Q: What does PET-OMAD-S (machine-learned potential) give for orthorhombic IrAsTe (space group Pmn2_1)?
A: The K_0 is 136 GPa.